Simulation summary

Task: estimate the BEEF-vdW result for a (100)-oriented slab of ScRhPtIn (thickness ≈ 11 Å).
Answer: work function φ 4.13 eV

Task: estimate the EAM (force field) result for TaPd₂Cu (space group I4/mmm) (remark: doubtful: it relaxed to a cell whose proportions differ from the given one's by over 8%; without LO-TO splitting).
Answer: highest phonon wavenumber at q = 0 (without LO–TO splitting) 213 cm⁻¹